- amorphous Al₂O₃–MgO–La₂O₃ (56.5 mol% Al₂O₃, 38.7 mol% MgO, 4.8 mol% La₂O₃): r²SCAN+rVV10 (remark: a learned potential made the glass) harmonic heat capacity (500 K) 0.914 J/(g K), harmonic heat capacity (600 K) 0.958 J/(g K)